Within r²SCAN+D3(BJ), V4AuC2S (P-6m2) is found to have a density of states N(E) averaged over approximately EF ± 0.2 eV of 0.663 states/eV per atom.
LiCo2Si (Fm-3m, no. 225) was studied in HSE06, where its density of states N(E) averaged over approximately EF ± 0.2 eV equals 0.242 states/eV per atom and its average Fermi velocity equals 8.385 10⁵ m/s.
Within HISS, CuAl (Pm-3m) (+0.8% biaxial strain in the (001) plane) is found to have a density of states N(E) averaged over approximately EF ± 0.2 eV of 0.274 states/eV per atom, an average Fermi velocity of 9.114 10⁵ m/s and a mean in-plane stress (negative in compression) of 0.559 GPa.
Within PBEsol, PdAlTe4 (C2/m, no. 12) ((001)-plane biaxial strain: -2.4%) is found to have a density of states N(E) averaged over approximately EF ± 0.2 eV of 0.431 states/eV per atom, an E_strained − E_unstrained of 9.120 meV per atom and a mean in-plane stress (negative in compression) of -2.449 GPa.